Computed values

Compound	System	Method	Remark	Core-level S 2p binding-energy shift (relative to the perfect crystal) [eV]	Initial-state part of the S 2p shift (relative to the perfect crystal) [eV]	Final-state (screening) part of the S 2p shift (relative to the perfect crystal) [eV]
zinc-blende ZnS	S-on-Zn antisite, charge +2, atom: S with 2 S at 1.99 to 2.13 Å, part of the defect	r²SCAN ΔSCF	such values missed their lab check, which had only other elements	2.50	2.52	-0.02